Computed values

Within HISS, a Si vacancy with added 2 H near the interface of Si3N4 on Si(001) (in the silicon, 3.8 Å away from interface 1) (remark: one site in one model; one charge is only metastable; the same calculation in HSE06 missed its lab check) is found to have a trap energy E$_{T}$ − E$_{V}$ for the -1/-2 transition, referenced to the Si valence band of 1.60 eV. The band of the up-and-down vibration of H bonded to three Ru (one mode per cell) at the reacting site before the step Br* + H* → HBr (earlier: HBr dissociates at a bond to H) on bare Ru(0001) (1.0 nm² cell) was studied in rev-vdW-DF2 (remark: not checked against measurements), where its out-of-plane IR intensity per cell equals 0.3 km/mol. a rock-salt MgO supercell with 2 of its 16 Mg atoms replaced by Be (one quasi-random cell, (111) film at 0% biaxial strain, space group Cm) was studied in r2SCAN+rVV10 (remark: not checked against measurements), where its average bond length d$_{av}$ of Be equals 1.627 Å, its shortest Be bond length equals 1.595 Å, its ECoN(Be) equals 3, its maximum beryllium offset with respect to its site in the ideal structure equals 0.78 Å, its average bond length d$_{av}$ of Mg equals 2.083 Å and its shortest Mg bond length equals 1.988 Å. P_Rh at the 60° 1/2⟨110⟩ dislocation in Rh (Fm$\bar{3}$m, #225) (b = 1/2⟨110⟩, line direction ⟨110⟩, slip plane (111), defect spacing of 8.0 Å along the line) was studied in RPBE on PBEsol geometries (remark: the same calculation in r2SCAN missed its lab check in other metals), where its dislocation binding energy E$_{b}$ (E$_{b}$ > 0 means attraction) equals 0.91 eV. Within rev-vdW-DF2, the band of the Si-O stretch of OH bonded to Si (mixed with the motion of the slab's own bonds; one mode per cell) at the reacting site after the step O-Hf(C5H5)(NMe2)2* → O-HfH(C5H5)(NMe2)* + MeN=CH2 (earlier: HfCp(NMe2)3 binds at O-H and loses NMe2 as HNMe2) on α-cristobalite SiO$_{2}$(101) surface with 4.9 single silanol groups per nm² (simulation cell of 1.6 nm²) (remark: the product may have lower forms) is found to have an average bond length for the stretching mode of 1.642 Å. Within ωB97M-V/SMD//B3LYP-D4 with 12 explicit outer waters and a learned potential's vibrations, the aqueous conversion of [In(H3SiO4)(OH)(H2O)4]⁺ (octahedral, singlet, ligand bound by 1 O, protonated at O ×3) to [In(H3SiO4)(OH)(H2O)5]⁺ (pentagonal bipyramidal, singlet, ligand bound by 1 O, protonated at O ×3) (balanced by liquid water; ligand, in any protonation state: silicate) (remark: not checked against measurements; unsure by about 10 kJ/mol) is found to have a standard Gibbs free energy change at 25 °C of 25.0 kJ mol⁻¹. CH$_{2}$ on C-precovered Ir(111) (3.9 C/nm²) (A = 1.03 nm²) was studied in optB88-vdW//rev-vdW-DF2 (remark: the same calculation in rev-vdW-DF2 missed its lab check on clean surfaces; an adsorbed state may be short-lived; the search may have missed a lower arrangement of the layer), where its reaction energy of formation from gaseous CH$_{4}$ and gaseous H$_{2}$ equals 0.96 eV and its change in adsorption energy relative to the clean surface (positive = weaker binding) equals 0.27 eV. Within r2SCAN ΔSCF, an O atom (neighbours Ga at 1.89 Å (which has 4 O), Ga at 1.91 Å (5 O), Ga at 2.03 Å (4 O); 2.38 Å from the defect) at interstitial H (charge -1; as H on metal; nearest metals Zn at 1.6 Å, Ga at 1.8 Å, Ga at 2.7 Å, Ga at 3.4 Å and Ga at 3.4 Å) in amorphous In-Ga-Zn-O (In:Ga:Zn = 1:4:1) (remark: not checked against measurements; a learned potential made the glass; usually not the lowest form at this charge; without the cell's charged background, about 0.2 eV higher per unit of positive charge) is found to have an O 1s core-level shift (CLS) from the mean O binding energy in the pristine film of 0.29 eV. gaseous Ir(NMe2)3 (name: tris(dimethylamido)iridium) was studied in ωB97M-V//ωB97X-D3(BJ), where its Ir 5d contribution to the hole orbital after ionisation without geometry relaxation equals 67 %, its Ir 6s contribution to the hole orbital after ionisation without geometry relaxation equals 25 %, its N 2p contribution to the hole orbital after ionisation without geometry relaxation equals 4 % and its root-mean-square (RMS) radius of the orbital from which the electron is removed in vertical ionization equals 1.4 Å. Within r2SCAN+rVV10, the etch step NF3(g) → 3 F (each on 1 Ti) + N (on 2 Si and 1 Ti) (NF3 breaking its N-F bond) on bare C54-TiSi2(001) (cell area 1.57 nm²) (remark: the surface is metastable, as it has a lower form) is found to have a zero-point energy change upon adsorption prior to reaction of 0 eV. Within r2SCAN+rVV10, a slab model of the orthorhombic Pca21 ZrO$_{2}$ (011) surface (free-standing, 8 cation layers) (polar axis c, with 1 × (O²⁻ added on the positive face and O²⁻ taken off on the negative face) per 38 Å² cell) (remark: not checked against measurements; it may have no barrier to the lower form; only metastable) is found to have an effective coordination number in cation layer 1, counted from the positively polarized surface of 4.3, an effective coordination number in cation layer 2, counted from the positively polarized surface of 6.1, an effective coordination number in cation layer 3, counted from the positively polarized surface of 7.1, an effective coordination number in cation layer 4, counted from the positively polarized surface of 7.0, an effective coordination number in cation layer 5, counted from the positively polarized surface of 6.9 and an effective coordination number in cation layer 6, counted from the positively polarized surface of 6.3. Within PBEsol ΔSCF on r2SCAN geometries, hydrogen in an interstitial position (H$_{\mathrm{i}}$) in C-type Sc$_{2}$O$_{3}$ (charge +1, atom: O with 1 H at 1.00 Å, 4 Sc at 2.20 to 2.43 Å and 1 O at 2.56 Å, 1.0 Å from the defect) (remark: such values missed their lab check) is found to have an O 1s core-level shift (CLS) referenced to the ideal bulk crystal of 2.18 eV. Within r2SCAN, a missing zirconium atom (v$_{\mathrm{Zr}}$) in ordered Hf$_{0.5}$Zr$_{0.5}$O$_{2}$ (Pc, #7) (total magnetic moment 0 μB for q = -2 and 1 μB for q = -3, metastable configuration at q = -3) (remark: one charge is never the lowest (negative U)) is found to have a mass-weighted displacement ΔQ between charge states -2 and -3 of 5.53 amu^½ Å and a maximum atomic displacement between charge states -2 and -3 of 1.03 Å. Within r2SCAN, Mo (Im-3m) (in shear on (110) along [001], other stresses relaxed) is found to have an interatomic distance of the Mo-Mo neighbours stretched most by the load at 17.5% strain in shear of 3.019 Å, an interatomic distance of the Mo-Mo neighbours stretched most by the load at 21% strain in shear of 3.088 Å, an interatomic distance of the Mo-Mo neighbours stretched most by the load at 24.5% strain in shear of 3.155 Å, an interatomic distance of the Mo-Mo neighbours stretched most by the load at 28% strain in shear of 3.222 Å, an interatomic distance of the Mo-Mo neighbours stretched most by the load at 31.5% strain in shear of 3.289 Å and an interatomic distance of the Mo-Mo neighbours stretched most by the load at 35% strain in shear of 3.357 Å. Within r2SCAN, an O atom (bonded to 1 In, 2 Ga and 1 Zn; 3.82 Å from the defect) at interstitial H (charge +1; as a hydroxyl; nearest metals Zn at 2.4 Å, Zn at 2.5 Å, In at 2.6 Å, In at 2.8 Å and Ga at 3.3 Å) in InGaZnO$_{4}$ quenched into the amorphous state at 3 K ps⁻¹ (remark: such values missed their lab check; a learned potential made the glass) is found to have a ¹⁷O quadrupole coupling C_Q (eQV_zz/h) of -2.85 MHz and an electric-field-gradient (EFG) asymmetry η of 0.36. Within r2SCAN, oxygen in an interstitial position (O$_{\mathrm{i}}$) in zinc-blende Si$_{0.5}$Ge$_{0.5}$ (ordered alloy, charge state 0) (remark: such values missed their lab check; one k-point can split like atoms by about 0.3 eV; the frozen core may make Si's shifts 10 to 20% too large) is found to have an initial-state shift in Si 2p core-electron binding energy (ΔCEBE) from its perfect-crystal value, for a single atom 4.9 Å from the defect center of -0.14 eV. gaseous Zr(OiPr)2 (name: diisopropoxozirconium) was studied in B2GP-PLYP-D3(BJ)//ωB97X-D3(BJ) (remark: not checked against measurements), where its anion vertical detachment energy equals 0.72 eV. the (311) twin boundary in β-Ga2O3 was studied in r2SCAN (remark: not checked against measurements; a lower structure may exist), where its W$_{sep}$ (to plain, relaxed crystal faces) equals 1.78 J/m2. the gas-phase TS connecting the reactants CH$_{3}$CH$_{2}$OH and cyclo[OSiH$_{2}$OSiH$_{2}$] with the product CH$_{3}$CH$_{2}$OSiH$_{2}$OSiH$_{2}$OH (singlet path; second reactant: a molecular model of a siloxane ring of two Si; surface modeled: silica) was studied in ωB97X-D3(BJ), where its bond-breaking H···O distance equals 1.06 Å, its bond order (Mayer) of the H–O bond undergoing cleavage equals 0.69, its bond-breaking Si···O distance equals 2.06 Å, its bond order (Mayer) of the Si–O bond undergoing cleavage equals 0.55, its interatomic distance R(H-O) of the incipient bond equals 1.44 Å and its MBO of the forming H–O bond equals 0.25. Within PBEsol, fluorine in an interstitial position (F$_{\mathrm{i}}$) in zinc-blende BAs (net charge -1 e) is found to have an on-site IFC of F (isotropic) of 8.7 eV/Å². gallium and vanadium co-doped ZrO$_{2}$, monoclinic P21/c polymorph, 6.25% and 6.25% of cation sites respectively (fully relaxed, single Zr$_{28}$Ga$_{2}$V$_{2}$O$_{64}$ SQS) was studied in PBEsol (remark: not checked against measurements), where its smallest pseudocubic lattice constant equals 5.099 Å, its pseudocubic lattice parameter b$_{pc}$, with a$_{pc}$ ≤ b$_{pc}$ ≤ c$_{pc}$ equals 5.149 Å and its largest pseudocubic lattice parameter equals 5.322 Å. Cleavage on the (100) plane of TiC (Fm-3m) (cut between atomic planes 2.16 Å apart, with Ti and C outermost on both sides) was studied in r2SCAN+rVV10 on r2SCAN geometries (remark: not checked against measurements), where its ideal work of separation to form two surfaces relaxed with (1×1) periodicity equals 4.14 J/m2, its sum of the unrelaxed surface energies of the two cleavage faces (γ$_{1}$ + γ$_{2}$) equals 4.42 J/m2 and its critical stress σ$_{c}$ for rigid cleavage, estimated at the r²SCAN peak-stress opening equals 33.2 GPa. Arsenic on the indium site (As$_{\mathrm{In}}$) in c-In$_{2}$O$_{3}$ (ground-state structure at each charge state q) was studied in r2SCAN (remark: not checked against measurements), where its relaxation volume in charge state +2 with the Fermi level at the valence band maximum equals -8.4 Å³, its relaxation volume (charge state +2, electron reservoir at the CBM) equals 2.4 Å³, its rate of change of the formation energy with equibiaxial tensile strain in (001), charge +2, Fermi level at the top of the valence band equals 89 meV/%, its dE_f/dε for uniaxial stress ∥ [110] (ε > 0 in tension, q = +2, E$_{F}$ = E$_{VBM}$, min. over orientations) equals 1 meV/% and its formation energy change per unit tensile strain under [110] uniaxial stress, highest value over orientations, q = +2, E$_{F}$ at the valence band maximum equals 59 meV/%. Within r2SCAN, an O atom (bonded to 1 In, 1 Ga and 2 Zn; 3.92 Å from the defect) at an O vacancy (charge +2; the missing O was bonded to 2 In and 1 Zn; nearest metals Zn at 2.0 Å, In at 2.4 Å, In at 2.5 Å, In at 3.4 Å and In at 3.5 Å) in amorphous In-Ga-Zn-O (In:Ga:Zn = 5:1:3) (remark: such values missed their lab check; a learned potential made the glass; the sign means little, as η is near 1) is found to have a ¹⁷O quadrupole coupling C_Q (eQV_zz/h) of 3.00 MHz and an electric-field-gradient (EFG) asymmetry η of 0.94.